r2SCAN+rVV10 predicts that the coincidence interface of Si-terminated CoSi2(111) with Si-terminated 3C-SiC(111) (9:13 coincidence cell, rotation angle 13.9°, SiC strained by 1.5% and 1.5%) (remark: the same calculation in r2SCAN missed its lab check; an idealized interface; its electronic or magnetic state is unsure) has a work of adhesion of 3.42 J/m².
transition-state theory on HSE06-D3(BJ)//r2SCAN+rVV10 gives the reaction O-H* + VOCl3 → O-VOCl2* + HCl (first ligand exchange) on α-cristobalite SiO2(101) with 4.9 single silanols per nm² (1.63 nm² cell) (remark: r2SCAN+rVV10 missed its lab check on barriers) a log10 of the rate of crossing the barrier in s⁻¹ (from the gas at 1 Torr, per free site, 100 °C) of 0.2, a log10 of the rate of crossing the barrier in s⁻¹ (from the gas at 1 Torr, per free site, 200 °C) of 0.2, a log10 of the rate of crossing the barrier in s⁻¹ (from the gas at 1 Torr, per free site, 300 °C) of 0.2, a log10 of the rate of crossing the barrier in s⁻¹ (from the gas at 1 Torr, per free site, 400 °C) of 0.2, a log10 of the rate constant of crossing the barrier in s⁻¹ (from the adsorbed state, 100 °C) of 5.8 and a log10 of the rate constant of crossing the barrier in s⁻¹ (from the adsorbed state, 200 °C) of 7.1.
RPBE on rescaled r2SCAN geometries (VASP) predicts that Nb_Sc at the (111) CTB in Al₃Sc (scandium trialuminide) (Pm3̄m) (mirror twin, relative to the corresponding bulk site) (remark: not checked against measurements; the reference site may not be converged) has a site energy (0.0 Å from the fault's middle, beside 12 Al) of 0.084 eV and a site energy (2.3 Å from the fault's middle, beside 12 Al) of 0.005 eV.
r2SCAN with a full core hole gives an O atom (of a hydroxyl; neighbours Ga at 1.86 Å (which has 5 O), In at 2.17 Å (6 O); H at 1.035 Å; 1.03 Å from the defect) at interstitial H (charge +1; as a hydroxyl; nearest metals Ga at 2.3 Å, Zn at 2.6 Å, In at 2.8 Å, In at 2.9 Å and In at 3.0 Å) in InGaZnO₄ (amorphous) (1 eV smearing, energy calibration from the experimental ZnO peak position) (remark: such values missed their lab check; a learned potential made the glass; includes a lasting rearrangement of the glass) an onset of the O K-edge absorption (where the cross-section reaches 0.25 Mb) of 533.24 eV, a centroid of the O K-edge absorption (over 528 to 548 eV) of 539.63 eV, a peak energy of the O K-edge absorption (1st of 2 peaks) of 536.0 eV and a peak energy of the O K-edge absorption (2nd of 2 peaks) of 540.4 eV.
DD-RSH-CAM predicts that Ag on Al's site in alpha-Al2O3 (R-3c) has a highest stable charge of 2 e and a lowest stable charge of -2 e.
HSE gives a C vacancy in 4H-silicon carbide (k-type C site, M = 1 μB (q = +1), M = 0 μB (q = 0), metastable structure at q = 0) (remark: such energies were too low in their lab check) a vertical emission energy if radiative (electron capture at charge +1) of 0.73 eV, a vertical photoionization energy (electron release from charge 0) of 2.10 eV, a vertical emission energy if radiative (hole capture at charge 0) of 1.04 eV and a vertical photoionization energy (hole release from charge +1) of 2.41 eV.
r²SCAN gives the B–vacancy complex in Al (aluminum) (Fm3̄m) (B adjacent to 5 Al) a vibrational energy ħω of B in the fixed host (lowest of three modes) of 36 meV, a vibrational energy ħω of B in the fixed host (middle of three modes) of 75 meV and a vibrational energy ħω of B in the fixed host (highest of three modes) of 75 meV.
ωB97M-V//ωB97X-D3(BJ) predicts that the gas-phase dissociative ionization e⁻ + MgCp(SH) → Mg(SH)⁺ + Cp + 2 e⁻ (remark: not checked against measurements) has a thermochemical threshold energy at 0 K of 10.80 eV.
PBE0-D3(BJ) on r2SCAN+rVV10 geometries gives the reaction Si-CH3 + CH3OH → Si-OCH3 + CH4 of one molecule with one Si-CH3 bond in a-SiCN:H (39 at.% H, Si₃₆N₂₂C₂₈H₅₄) (attack at Si bearing 1 H, 2 N and 1 C, on one 1.86 Å bond picked for its low-lying product, the leaving C linked to 3 H and 1 Si at 105°, 107° and 120° to the bond) (remark: barely checked against measurements; the glass is a bond-switching model; probably about 0.2 eV too low, to judge by coupled cluster on molecules) a transition-state energy (relative to the free gas and the empty glass) of 2.14 eV and an activation barrier (from the molecule's lowest state beside the bond) of 2.54 eV.
LAK on r2SCAN geometries gives a Zn atom (neighbours O at 1.94, 1.97, 1.98 and 2.07 Å; nearest metal Ga at 2.94 Å; 4.92 Å from the defect) at an O vacancy (charge +1; the missing O was bonded to 1 In and 2 Ga; nearest metals Ga at 1.8 Å, Ga at 1.8 Å, In at 2.5 Å, Ga at 3.0 Å and Zn at 3.2 Å) in amorphous In-Ga-Zn oxide (In:Ga:Zn = 1:3:2) (remark: not checked against measurements; a learned potential made the glass; the isotropic part lacks core polarization; this form is never the stable one in HSE06) an isotropic ⁶⁷Zn hyperfine coupling of 12.0 MHz, a principal ⁶⁷Zn hyperfine value (smallest in size) of 11.0 MHz, a principal ⁶⁷Zn hyperfine value (middle in size) of 11.4 MHz and a principal ⁶⁷Zn hyperfine value (largest in size) of 13.6 MHz.
r2SCAN-D4//ωB97X-D3(BJ) predicts that gaseous MoF3⁻ (quintet, anion of: molybdenum trifluoride) (remark: a ground state's spin is unsure) has an electronic energy of the triplet relative to the quintet of 0.18 eV.
r²SCAN gives the Si adatom on RhSi(110) (B20 phase, Si-terminated) (unreconstructed surface, lowest-energy termination) (remark: not checked against measurements) a Vineyard attempt frequency (along [001]) of 26 THz and a magnitude of the saddle's imaginary frequency (along [001]) of 3.2 THz.
LAK on r2SCAN geometries gives an O atom (neighbours In at 2.07 Å (which has 5 O), Zn at 2.08 Å (4 O), In at 2.17 Å (5 O); 2.79 Å from the defect) at an O vacancy holding one H (charge +1; as H on metal; the missing O was bonded to 3 In and 1 Ga; nearest metals Ga at 1.9 Å, In at 2.2 Å, In at 2.4 Å, In at 2.5 Å and Ga at 3.4 Å) in amorphous In-Ga-Zn oxide (In:Ga:Zn = 2:1:2) (remark: such values missed their lab check; a learned potential made the glass) a quadrupole coupling C_Q of ¹⁷O of 5.45 MHz and a field-gradient asymmetry η of 0.33.
r2SCAN+rVV10//rev-vdW-DF2 predicts that the reaction Al(C2H5)(Cp)* → Al(Cp)* + C2H5* on Al/Rh-terminated RhAl(110) (remark: the same calculation in rev-vdW-DF2 missed its lab check) has an activation barrier from the adsorbed reactant of 1.23 eV.
HSE gives an O vacancy in HfO₂ (hafnium oxide) (Pca2₁) (charge -1, spin 1/2, on the O site with 4 Hf at a mean 2.18 Å, about C1 symmetry, nucleus: Hf with 6 O at 2.10 to 2.22 Å, 3.31 Å from the atom with the most spin) (remark: the electron may be partly the host's own) a net spin on the atom (in its Voronoi cell) of 0.171 electrons, a net p spin on the atom (in its PAW sphere) of 0.003 electrons and a net d spin on the atom (in its PAW sphere) of 0.116 electrons.
B3LYP-D4/C-PCM gives the fifth intermediate in the aqueous cleavage of the Si-N bond of Si(NH2)3-NHSiH3 (a cluster model of silicon nitride) by water (helped by H3PO4) (3 further explicit waters, etchant at 1 mol/L, associative path; at this point: adduct) a Si-N distance (bond to the leaving group) of 1.994 Å, a Si-O distance (new bond) of 1.677 Å and an angle between the new bond and the bond to the leaving group of 91 degrees.
r²SCAN gives NiAl (Pm-3m) (under a constant hydrostatic pressure of 8 GPa, in tension along [111], other stresses relaxed, stress and strain counted from the hydrostatic state) a transverse strain (along [1-10], at 1% tensile strain) of -0.2 %, a transverse strain (along [1-10], at 2.5% tensile strain) of -0.5 %, a transverse strain (along [1-10], at 5% tensile strain) of -1.0 %, a transverse strain (along [1-10], at 7.5% tensile strain) of -1.5 %, a transverse strain (along [1-10], at 10% tensile strain) of -2.1 % and a transverse strain (along [1-10], at 12.5% tensile strain) of -2.5 %.
ωB97M-V/SMD//B3LYP-D4 with 12 explicit outer waters plus a DLPNO-CCSD(T) correction found without them gives the aqueous equilibrium [NbO(OH)3(H2O)2] + C2H2O4 ⇌ [NbO(C2O4)(OH)(H2O)2] + 2 H2O (ligand, in any protonation state: oxalate) (remark: not checked against measurements, and ωB97M-V/SMD's mean absolute error on binding constants is 1.8 log units) a log10 of the equilibrium constant at 25 °C of 9.3.
HSE06 on r2SCAN geometries gives a Zn atom (neighbours O at 1.90, 1.95, 2.03 and 2.13 Å; nearest metal Zn at 2.71 Å; 2.55 Å from the defect) at interstitial H (charge +1; as a hydroxyl; nearest metals Zn at 2.5 Å, Zn at 2.5 Å, Zn at 2.6 Å, Zn at 2.6 Å and Zn at 2.6 Å) in non-crystalline In-Zn oxide of metal composition In:Zn = 1:3 (remark: such values missed their lab check; a learned potential made the glass; includes a lasting rearrangement of the glass) a quadrupole coupling C_Q of ⁶⁷Zn of -28.1 MHz and a field-gradient asymmetry η of 0.83.
LC-ωPBE-D3(BJ)/SMD//B3LYP-D4 predicts that the aqueous-phase reaction between H₂SO₄ and Si(OH)₃(NHSiH₃) giving Si(OH)₃(OS(O)₂(OH)) and SiH₃(NH₂) (non-ionized species at 1 mol·L⁻¹ in pure water, solvent not modeled explicitly) (remark: checked against only a few measurements) has a Gibbs energy of reaction at 25 °C of -20.6 kJ/mol.
harmonic transition-state theory on rev-vdW-DF2 gives the reaction HBr* → Br* + H* on Al-terminated Al3Ta(110) (remark: this method missed its lab check on barriers; a lower minimum than the products' lies just after the saddle) a log10 of the backward rate constant in s⁻¹ (300 °C, per site at unit coverages) of 1.5.
PBEsol on HSE06 geometries gives C on a lattice site complexed with interstitial F in silicon-I (charge 0, spin 1/2, about Cs symmetry, nucleus: Si with 4 Si at 2.33 to 2.39 Å, 2.39 Å from the atom with the most spin, mean of 2 alike) (remark: this charge is never the stable one; probably depends on the cell's size; the isotropic part lacks core polarization) an isotropic ²⁹Si hyperfine coupling a of -37.8 MHz and an axial ²⁹Si hyperfine coupling b (A∥ = a + 2b) of -1.74 MHz.
r2SCAN+rVV10 gives V grown pseudomorphically on the clean TiN(100) surface (1-monolayer film) a work function of 3.49 eV, a shortest distance from the first layer to substrate N of 1.99 Å, a Bader charge per atom of the first layer of 0.29 e, a magnitude of the top layer's Hirshfeld spin moment per atom of 2.26 μB and a top layer's d-band centre relative to the Fermi level of 0.70 eV.
rev-vdW-DF2 gives delta-Ni₂Al₃ a shortest Al-Al distance of 2.736 Å, a shortest Al-Ni distance of 2.432 Å and a shortest Ni-Ni distance of 2.735 Å.
binary-encounter-Bethe (BEB) theory on Hartree-Fock orbitals with an ωB97M-V threshold gives gaseous GaCl2(OtBu) (name: (tert-butoxo)dichlorogallium) (remark: not checked against measurements) a total electron-impact ionization cross section at 12 eV of 0.318 Å², a total electron-impact ionization cross section at 15 eV of 1.80 Å², a total electron-impact ionization cross section at 20 eV of 6.24 Å², a total electron-impact ionization cross section at 30 eV of 12.8 Å², a total electron-impact ionization cross section at 50 eV of 18.6 Å² and a total electron-impact ionization cross section at 70 eV of 20.0 Å².
B2GP-PLYP-D3(BJ)//ωB97X-D3(BJ) gives the polar dissociation of an isolated WOCl molecule to WO⁺ and Cl⁻ by electron impact (remark: not checked against measurements) a thermochemical threshold energy at 0 K of 8.84 eV.
LC-ωPBE-D3(BJ)/SMD//B3LYP-D4 predicts that the aqueous wet-etch step in which water, with help from H₃PO₄, breaks the Si-O bond of the low-k OSG model Si(CH₃)(OH)₂-OSi(OH)₃ (adduct-free direct pathway, 1 M etchant, 3 added explicit waters) (remark: this method missed its lab check; the change with temperature is unreliable) has a log10 of the Eyring rate per bond in s⁻¹ (80 °C, 1 mol/L of etchant) of -1.5 and a log10 of the Eyring rate per bond in s⁻¹ (160 °C, 1 mol/L of etchant) of -1.1.
r²SCAN gives Ge (germanium) (Fd3̄m) (pure shear stress on the (001) plane in the [100] direction) a lowest phonon frequency (over a small supercell's wavevectors without the translations, negative if imaginary, at 21% shear strain) of 2.08 THz.
r²SCAN gives an In atom (bonded to 6 O; to 5 O without the defect; 2.56 Å from the defect) at interstitial H (charge -1; as a hydroxyl; nearest metals In at 2.6 Å, Ga at 2.7 Å, In at 2.7 Å, In at 2.7 Å and In at 2.8 Å) in amorphous In-Ga-Zn oxide (In:Ga:Zn = 10:1:1) (remark: not checked against measurements; a learned potential made the glass; it may ionize in a larger cell; metals trap two of the electrons, and in HSE06 such forms are almost never as stable as charge +1; without the cell's charged background, about 0.2 eV higher per unit of positive charge; with the core hole its sign may differ) an initial-state In 1s binding-energy shift (relative to its element's mean in the defect-free film) of 0.35 eV and an initial-state In 1s binding-energy shift (relative to the same atom without the defect) of 0.22 eV.
r²SCAN gives an O atom (bonded to 2 In and 2 Ga; to 1 In and 2 Ga without the defect; 3.65 Å from the defect) at interstitial H (charge -1; as H on metal; nearest metals Zn at 1.7 Å, Ga at 1.7 Å, Ga at 3.1 Å, Ga at 3.4 Å and Zn at 3.5 Å) in a-InGaZnO (In:Ga:Zn = 2:2:1) (remark: such values missed their lab check; a learned potential made the glass; usually not the lowest form at this charge) a quadrupole coupling C_Q of ¹⁷O of -1.72 MHz and a field-gradient asymmetry η of 0.69.
CCSD(T)//ωB97X-D3(BJ) predicts that the gas-phase dissociative ionization e⁻ + Te(OMe)2 → Te(OMe)⁺ + OCH3 + 2 e⁻ (remark: not checked against measurements) has a thermochemical threshold energy at 0 K of 10.76 eV.
harmonic transition-state theory on RPBE//rev-vdW-DF2 gives C₂H₆(ads) → C₂H₅(ads) + H(ads) on Si-terminated IrSi(011) (axes b < a < c) (remark: the reactant is unbound in this method, so this means little) a log10 of the forward rate constant in s⁻¹ (200 °C) of -0.6, a log10 of the forward rate constant in s⁻¹ (300 °C) of 1.4 and a log10 of the forward rate constant in s⁻¹ (400 °C) of 2.9.